Compound & Symmetry & Case & Theory & Photoluminescence linewidth at 300 K for recombination of a valence-band hole with the defect in charge state -1 [eV] \\
\hline
MgZnSe2 & P-4m2 & Pd on Mg's site, an ordered alloy & HSE & 0.30 \\